First-principles data

1. Ra2ZrO4 (space group I4/mmm): PET-MAD-S 1.6 (machine-learned potential) minimum optical phonon frequency ω_min at the Γ point (imaginary modes negative) 68.20 1/cm
2. Ti3W4 (space group R-3m): PBEsol minimum optical phonon frequency ω_min at the Γ point (imaginary modes negative) 119.0 1/cm
3. Rb2TeBr4I2 (space group I4/m): PET-MAD-S 1.6+D3(BJ) (machine-learned potential) minimum optical phonon frequency ω_min at the Γ point (imaginary modes negative) 22.24 1/cm
4. In5NP3As (space group Cm): PBEsol minimum optical phonon frequency ω_min at the Γ point (imaginary modes negative) 45.77 1/cm
5. Pt5PdZn4 (space group P4/mmm): PET-OMat-S (machine-learned potential) minimum optical phonon frequency ω_min at the Γ point (imaginary modes negative) 38.32 1/cm
6. Cr2Co (space group I4/mmm): MACE-MPA-0 (machine-learned potential) minimum optical phonon frequency ω_min at the Γ point (imaginary modes negative) 92.05 1/cm
7. Sc2PdZn6 (space group C2/m): SevenNet-0 (machine-learned potential) (remark: doubtful: it relaxed to a cell whose proportions differ from the given one's by over 8%) minimum optical phonon frequency ω_min at the Γ point (imaginary modes negative) 55.09 1/cm
8. Sc5AuAl4 (space group P4/mmm): PET-OMAD-S (machine-learned potential) minimum optical phonon frequency ω_min at the Γ point (imaginary modes negative) 66.96 1/cm
9. Ta3Nb4Mn (space group P4/mmm): SevenNet-0 (machine-learned potential) minimum optical phonon frequency ω_min at the Γ point (imaginary modes negative) 38.44 1/cm
10. MoPtPdNi (space group P4mm): PBEsol minimum optical phonon frequency ω_min at the Γ point (imaginary modes negative) 106.4 1/cm
11. ordered ScSe0.5S0.5 (space group R3m): PBEsol minimum optical phonon frequency ω_min at the Γ point (imaginary modes negative) 170.6 1/cm
12. Mg3Y2Sc (space group P4/mmm): PET-OMAD-S (machine-learned potential) minimum optical phonon frequency ω_min at the Γ point (imaginary modes negative) 88.27 1/cm
13. ordered Hf0.75Ti0.25Te2 (space group R-3m): rev-vdW-DF2 minimum optical phonon frequency ω_min at the Γ point (imaginary modes negative) 26.52 1/cm
14. Y4CN (space group Imma): PBEsol minimum optical phonon frequency ω_min at the Γ point (imaginary modes negative) 110.9 1/cm
15. V2FePt6 (space group P-62m): SevenNet-0 (machine-learned potential) (remark: not the ground state) minimum optical phonon frequency ω_min at the Γ point (imaginary modes negative) 24.96 1/cm
16. Ti5TaRu6 (space group Immm): PET-OMat-S (machine-learned potential) minimum optical phonon frequency ω_min at the Γ point (imaginary modes negative) 127.6 1/cm